HSE06 hybrid DFT run on Rb2GeCl3Br in Fmm2, no. 42 finished: calculated band-gap energy = 2.26 eV
DFT-LDA run on Ti5Ga2Sn in Fmmm, no. 69, Sn-site Al (Al_Sn), 1 in 4 finished: DOS within ~0.4 eV of EF = 1.276 states/eV per atom
DFT (PBEsol) run on Li4Cl3Br in Pm-3m, neutral Cl-on-Br antisite, 32-atom cell finished: mean radial shift ⟨Δr⟩ of the defect's first neighbours (negative if inward) = -0.068 Å, maximum host-atom displacement = 0.068 Å
HSE06 hybrid DFT run on TaNb4CN4 in I4mm, no. 107, neutral N vacancy (V_N) (site 4 of 4), 50-atom cell, from the pure elements (remark: doubtful: it includes the strain energy of another functional's geometry) finished: E_f = 0.80 eV
DFT (PBEsol) run on Bi2Pd in Pa-3, no. 205 finished: DOS within ~0.4 eV of EF = 0.461 states/eV per atom
DFT-LDA run on CuIrIn4 in P4/mmm, no. 123 finished: mean atomic volume = 20.2 Å3/atom
PET-OMat-S (machine-learned potential) run on ordered MgS0.6Te0.2Se0.2 in Imm2, no. 44 finished: mean atomic volume = 20.2 Å3/atom
HSE06 hybrid DFT run on LaY3O6 in R3 finished: calculated largest eigenvalue gap in the neighborhood of the Fermi level = 5.784 eV, calculated HOMO-LUMO gap = 5.784 eV